{"compound": "ZnSnWO6", "space_group": "P-31c", "method": "DFT-HSE06", "computed VBM–CBM gap [eV]": 3.88}